Q: What does HSE06 ΔSCF on r2SCAN+rVV10 geometries give for a surface Hf atom (bonded to 7 O, and to Cl of the adsorbate; 1.5 Å below the adsorbate-free surface's top heavy atom) beside the adsorbed product of the step HfCl3* → HfCl2* + Cl* (earlier: HfCl4 dissociates at its bond to Cl) on clean monoclinic HfO2(-111) surface (coverage 0.76 × 10¹⁴ cm⁻²) (remark: its lab check passed, but had no case like this; the product may have lower forms; less sure for a transition metal in a compound)?
A: The core-level Hf 4f7/2 binding-energy shift (relative to the substrate's own line) is 0.04 eV.